Simulation summary

Ge substituting for In (next to 1 P and 3 Sb) in In2Al3P3Sb2 (R3m) (1 in 8) was studied in SevenNet-l3i5 (machine-learned potential), where its substitution energy E$_{sub}$ equals 0.24 eV.
The (110) facet of Ru$_{2}$CoNi$_{2}$Al$_{5}$ (P4mm) (film 6.2 angstroms in thickness) was studied in r2SCAN+rVV10, where its electronic density of states near the Fermi level (within about 0.2 eV) equals 0.492 states/eV per atom.
Within HISS, a neutral lanthanum vacancy defect (site 4 of 5) in La$_{12}$AgAl$_{3}$ (P4/mmm) (cell size N$_{atoms}$ = 32) is found to have an electronic density of states near the Fermi level (within about 0.4 eV) of 0.930 states/eV per atom.
A neutral H interstitial in SnGe (Cm) (36-atom cell, Ge-rich) was studied in PBEsol, where its formation energy equals 0.93 eV.